First-principles data

niobium mononitride (NbN) in P-6m2, Ta_Nb defect by PBEsol on r²SCAN geometries (remark: not checked against measurements) -> dissolution energy of Ta with elemental bulk Ta and Nb as reference states -0.02 eV
amorphous-phase CaMgSi2O6, one He atom, most favorable site in one cell, center to nearest glass atom 2.39 Å before insertion, shortest contact after insertion 2.43 Å for He–Ca by PBE0-D3(BJ) on r²SCAN+rVV10 geometries (remark: not checked against measurements; a learned potential made the glass) -> E_sol (vs. free gas, < 0 if bound) 0.07 eV
trinickel silicide (Ni3Si) in Pm-3m, Ti_Ni defect by r2SCAN (remark: not checked against measurements) -> dissolution energy of Ti with elemental bulk Ti and Ni as reference states -0.10 eV
Ti2CN in I41/amd, Pd on N's site, an ordered alloy by PBEsol on r²SCAN geometries (remark: not checked against measurements) -> heat of solution of palladium (references: bulk Pd, N2) 6.56 eV
an extra Pt atom in amorphous Si2N2O, charge +3, Fermi level at mid-gap, mean over cells' lowest sites by HSE06 on r²SCAN geometries (remark: not checked against measurements; a learned potential made the glass; charge or spin leaves the guest in some cells; the guest binds to a flaw of the glass in some cells) -> solution energy relative to a free Pt atom 3.10 eV
titanium mononitride (TiN) in Fm-3m, Rh_Ti defect, chemical-potential range limited by precipitation of the pure elements or by vacancies forming spontaneously, without other compounds as competing phases by PBEsol on r²SCAN geometries (remark: not checked against measurements) -> defect formation energy of dissolved Rh, Ti-rich chemical potentials, bulk Rh reference 4.99 eV, defect formation energy of dissolved Rh, N-rich chemical potentials, bulk Rh reference 2.45 eV
amorphous Y2Si2O7 with one added Mo atom, defect charge +3, E_F at mid-gap, mean over cells (lowest-energy site in each) by DD-PBE0 on r²SCAN geometries (remark: not checked against measurements; a learned potential made the glass) -> solution energy relative to a free Mo atom -4.02 eV
TiSi2 in Cmcm, K on Ti's site, rich limits set by the pure elements or spontaneous vacancies, ignoring other compounds by PBEsol on r²SCAN geometries (remark: not checked against measurements) -> defect formation energy of dissolved K, Ti-rich chemical potentials, bulk K reference 6.06 eV, defect formation energy of dissolved K, Si-rich chemical potentials, bulk K reference 4.05 eV